Compound	Space group	Case	Functional	Remark	Result	expt.
orthorhombic Bi₂SiO₅	#36	Sb at the Bi position (Sb_{Bi}), 1 in 8	HSE06	-	cell parameter a 15.37 Å; cell length b 5.483 Å; cell parameter along the c axis 5.351 Å; mean dopant-site bond length (CN = 6) 2.365 Å; lattice volume change on a per-atom basis 0.059 %	-
CuGeAsSe	#160	-	r2SCAN	-	volume per atom 21.7 Å³/atom	-
HgZn₂Se₂Te	#156	-	HSE06	-	calculated direct gap Eg,dir 0.863 eV; hole effective mass mh* harmonically averaged over directions 0.196 m₀	-
PtNi3O6	R3	neutral Pt-on-Ni antisite (site 1 of 3), 40-atom cell, from the pure elements	HSE06	doubtful: it includes the strain energy of another functional's geometry	formation enthalpy 0.94 eV	-
ordered MgBr₀.₅I₁.₅	#6	-	HSE06+D3	-	cell parameter a 6.979 Å; cell length b 4.083 Å; cell parameter along the c axis 7.048 Å; calculated density 4.210 g/cc; mean nearest-neighbour distance 2.806 Å; conventional-cell β 90.47 degrees	-
AuAgCuIn	#156	(112̄0) face, 4.5 Å film	PBEsol	doubtful	density of states within about 0.2 eV of the Fermi energy 0.430 states/eV per atom	-
LaPO4	P6222	neutral O interstitial, 36-atom cell	HISS	-	calculated maximum gap around the Fermi energy 7.702 eV; calculated ε(lowest unoccupied) − ε(highest occupied) 7.702 eV	undoped LaPO4 (P21/c): band gap 8.7 eV
ZrCrAlC	#187	neutral missing Al atom (v_{Al}) (18-fold site), 32-atom cell	HSE06	-	density of states within about 0.4 eV of the Fermi energy 0.270 states/eV per atom; spin polarisation of the electronic states near the Fermi level 7.21 %; cell spin magnetic moment 16.24 μB; max. atomic spin moment ms 2.422 μB	-